Q: What does DFT-r2SCAN give for the molecular O2 interstitial defect in amorphous InZnO (In/Zn = 5/1) (at a site beside a void where it rests at charge 0 as a triplet O2 molecule, with O bonded to In at 2.64 Å, and O bonded to In at 2.47 Å, Fermi level at the conduction band minimum, against O2 gas) (remark: a learned potential made the glass; not checked against measurements, and a related check on crystals missed; without dispersion; one site in one model)?
A: The formation energy (charge 0) is 0.50 eV and the formation energy (charge -1) is 0.20 eV.

Q: What does DFT-r2SCAN give for a Ga atom (neighbours O at 1.81, 1.83, 1.88 and 1.91 Å; nearest metal Zn at 2.85 Å; 4.44 Å from the defect) at an O vacancy (charge +1; the missing O was bonded to 1 Ga and 3 Zn; nearest metals Zn at 1.4 Å, Ga at 1.6 Å, Ga at 3.2 Å, Zn at 3.2 Å and Ga at 3.6 Å) in amorphous In-Ga-Zn-O (In:Ga:Zn = 1:3:2) (remark: a learned potential made the glass; this form is never the stable one in HSE06)?
A: The net s spin on the atom (in its PAW sphere) is 0.001 electrons, the net p spin on the atom (in its PAW sphere) is 0.001 electrons and the net d spin on the atom (in its PAW sphere) is 0.001 electrons.

Task: estimate the DD-PBE0 on HSE06 geometries result for a N dopant on an O site in argutite (GeO2) (charge +2, spin 1/2, about C1 symmetry, nucleus: O with 3 Ge at 1.84 to 1.90 Å, 2.47 Å from the atom with the most spin) (remark: this charge is never the stable one).
Answer: isotropic ¹⁷O hyperfine coupling a 0.43 MHz, axial ¹⁷O hyperfine coupling b (A∥ = a + 2b) -2.71 MHz, quadrupole coupling eQVzz/h of ¹⁷O 7.73 MHz and net spin on the atom (in its Voronoi cell) 0.014 electrons

Task: estimate the DFT-r2SCAN result for CaF2 (Fm-3m) (fluorite-type structure, in shear on (001) along [110], other stresses relaxed) (remark: not checked against measurements; approximate; only a few wavevectors were tested).
Answer: true stress at the first instability (by a soft phonon) 5.37 GPa and engineering shear strain at the first instability 17.6 %

Q: What does scalar-relativistic LDA give for a neutral Si atom interacting with a neutral Pd atom in vacuum (lowest electronic state found, relative to the separate atoms) (remark: not checked against measurements)?
A: The interaction energy (1.8 Å apart) is -3.398 eV and the interaction energy (2 Å apart) is -4.448 eV.

Task: estimate the harmonic transition-state theory on rev-vdW-DF2 result for the reaction Rh(cod)(Cp)* → Rh(cyclo[CH2CH2CHCHCH2CHCHCH])(Cp)* + H* on Rh(111) precovered with 5.1 O per nm² (1.57 nm² cell, cod: 1,5-cyclooctadiene) (remark: this method missed its lab check on clean surfaces' barriers; any barrier to entering the layer is left out; may be too fast, as any rise to the separated fragments isn't counted).
Answer: log10 of the reaction probability per collision from the gas (300 °C, if the layer doesn't block it) 0.0

Task: estimate the LAK on r2SCAN geometries result for an O atom (neighbours Zn at 1.92 Å (which has 4 O), In at 2.06 Å (4 O), In at 2.16 Å (6 O), Zn at 2.22 Å (5 O); 2.39 Å from the defect) at interstitial H (charge 0; as H on metal; nearest metals Zn at 1.7 Å, In at 2.0 Å, Zn at 2.3 Å, In at 2.8 Å and In at 2.9 Å) in a-InZnO (In:Zn = 1:2) (remark: a learned potential made the glass; the structure isn't a minimum in HSE06; this form is never the stable one in HSE06).
Answer: net s spin on the atom (in its PAW sphere) 0.003 electrons and net p spin on the atom (in its PAW sphere) 0.102 electrons

Task: estimate the DFT-r2SCAN result for an O atom (bonded to 1 In and 2 Ga; 3.76 Å from the defect) at interstitial H (charge -1; as a hydroxyl; nearest metals Ga at 2.4 Å, In at 2.6 Å, In at 2.6 Å, Ga at 2.8 Å and In at 2.9 Å) in a-InGaO (In:Ga = 2:1) (remark: such values missed their lab check; a learned potential made the glass; metals trap two of the electrons, and in HSE06 such forms are almost never as stable as charge +1).
Answer: quadrupole coupling C_Q of ¹⁷O 5.41 MHz and field-gradient asymmetry η 0.17

Q: What does a collision-limit estimate on r2SCAN-D4//PBE0-D3(BJ) give for the gas-phase reaction GeMe3(nPr) → GeMe3 + nPr (remark: not checked against measurements)?
A: The log10 of an upper bound on the high-pressure rate constant in s⁻¹ (200 °C) is -12.6, the log10 of an upper bound on the high-pressure rate constant in s⁻¹ (300 °C) is -6.9 and the log10 of an upper bound on the high-pressure rate constant in s⁻¹ (400 °C) is -2.9.

Q: What does r2SCAN+rVV10//rev-vdW-DF2 give for the dissociation of BN(C(CH3)(NCH3))(CH3)* into Me-amd* and B* on the Ir(111) surface (Me-amd: N,N'-dimethylacetamidinate) (remark: not checked against measurements)?
A: The reaction energy (each species adsorbed separately) is 0.73 eV.

Q: What does rev-vdW-DF2 give for the reaction Al(CH3CH(CH2)CH3)* + H* → Al* + CH3CH(CH3)CH3* on Al/Sc-terminated Al3Sc(111)?
A: The Al-C distance in the transition state (breaking bond) is 2.23 Å, the C-H distance in the transition state (forming bond) is 1.54 Å, the magnitude of the transition state's imaginary frequency (rigid slab) is 1368 cm-1 and the zero-point correction to the forward barrier is -0.04 eV.

Task: estimate the RPBE ΔSCF on r2SCAN+rVV10 geometries result for an Al atom (bonded to 4 N; one of 2 alike) of gaseous tris(dimethylamido)aluminium dimer ([Al(NMe2)3]2) (isolated molecule) (remark: its lab check passed, but lacked some of these elements; its calibration, in a metal, may not carry over).
Answer: core-level Al 2p3/2 binding energy (from the vacuum level, calibrated to one measured line) 78.31 eV